Computed values

Ca$_{2}$MgSr$_{2}$ in I4/mmm, #139, (1 1 0)-oriented surface, 11.7 Å slab / r²SCAN / work function: 2.74 eV
TaIr2Ga, (100) film, about 8 Å thick ({110} on the underlying tetragonal axes) / HLE17 / work function: 5.30 eV
CaZnGe in P63/mmc, (11-20) surface, 6.4 Å film / r2SCAN+SOC / work function: 4.11 eV
Cu$_{2}$Ga$_{2}$ScY in P$\bar{3}$m1, #164, (11$\bar{2}$0)-oriented surface, 8.5 Å slab / r²SCAN / work function: 4.16 eV
SrPdAl3, (100) film, about 13 Å thick, with Ga for the outermost Al / GGA-PBEsol / work function: 3.80 eV
Co$_{3}$V, film with its surfaces parallel to the (0001) planes, roughly 14 Å in thickness, outermost Co sites occupied by Ru / HSE / work function: 5.40 eV
SnTi$_{2}$ in Cmcm, #63, (0 0 1)-oriented surface, 11.1 Å slab / HSE / work function: 4.17 eV
WC-type HfS in P-6m2, (11-20) surface, 8.4 Å film / LDA / work function: 3.94 eV
AsHfRh in Pnma, #62, (0 1 0)-oriented surface, 7.8 Å slab / r2SCAN+SOC / work function: 4.34 eV
PoZr in P6$_{3}$/mmc, #194, (10$\bar{1}$0)-oriented surface, 9.8 Å slab / BEEF-vdW / work function: 3.88 eV
AuCuNi$_{2}$ in P4mm, #99, (1 1 0)-oriented surface, 7.7 Å slab / WC / work function: 4.81 eV
AsP$_{5}$Y$_{6}$ in C2/m, #12, (0 1 0)-oriented surface, 6.0 Å slab / r2SCAN+SOC / work function: 3.80 eV
RhRuTiZn in P4mm, #99, (1 1 0)-oriented surface, 8.6 Å slab / LDA / work function: 4.64 eV
Mo$_{2}$Ta$_{5}$, film with its surfaces parallel to the (001) planes, slab thickness ca. 14 Å, Miller indices {310} in the underlying cubic lattice, Hf substitution at the outermost Ta positions / r²SCAN / work function: 3.40 eV
Cu$_{4}$YZn$_{2}$ in I4/mmm, #139, (1 0 0)-oriented surface, 6.4 Å slab / HISS / work function: 4.03 eV
La$_{2}$Mg$_{2}$NSb$_{2}$ in I4/mmm, #139, (0 0 1)-oriented surface, 8.0 Å slab / LDA / work function: 2.41 eV
Mg3NiIn3Ge2 in P-62m, (10-10) surface, 12.5 Å film / r²SCAN / work function: 3.91 eV
Ga$_{2}$Mg$_{6}$N in Fm$\bar{3}$m, #225, (1 1 1)-oriented surface, 19.8 Å slab / HSE / work function: 3.87 eV
NiSe (nickel selenide), film with its surfaces parallel to the (0001) planes, roughly 8 Å in thickness, outermost Se sites occupied by S / LDA / work function: 5.31 eV
TiMo3 in Immm, (010) surface, 4.4 Å film / r²SCAN / work function: 4.44 eV
NbMo2S5Se in Cm, sheet, 2 layers / r2SCAN+D3(BJ) (remark: doubtful) / work function: 5.84 eV
W$_{2}$N$_{3}$ (ditungsten trinitride), O$_{\mathrm{N}}$ center (3-fold site) in a sheet, on 1 of 21 sublattice sites / LDA (remark: doubtful) / work function: 7.28 eV
Ag$_{3}$AuIn in R3m, #160, (11$\bar{2}$0)-oriented surface, 10.4 Å slab / r²SCAN / work function: 4.17 eV
Ge$_{2}$Ta$_{2}$Ti in P4/mbm, #127, (1 0 0)-oriented surface, 13.4 Å slab / HSEsol / work function: 4.34 eV